Computed values

Crystal  Case  Method  Remark  Result
amorphous InGaZnO4 surface carrying 6.9 × 10¹⁴ OH/cm²  band of the Ga-O stretch of O bonded to Ga and W (mixed with the W-O stretch of O bonded to Ga and W; one mode per cell) at the reacting site after the step O-H* + O-WF5* → (O)2WF4* + HF (earlier: WF6 binds at O-H and loses F as HF), 1.2 nm² cell  DFT (PBEsol)  such values missed their lab check in r2SCAN+rVV10; one small patch, and a learned potential made the glass; the product may have lower forms  harmonic vibrational wavenumber ν̃ 479 cm⁻¹
the reaction N2H4* → NH2NH* + H* on Ru(10-15) precovered with 2.2 tmm per nm²  1.35 nm² cell, tmm: trimethylenemethane  optB88-vdW//rev-vdW-DF2  the same calculation in rev-vdW-DF2 missed its lab check on clean surfaces' barriers; the layer has a lower arrangement that the search missed; counts from the reactant's rearranged layer; the search may have missed a lower arrangement of the layer; any barrier to entering the layer is left out  transition-state energy referenced to the vapor-phase reactant -1.18 eV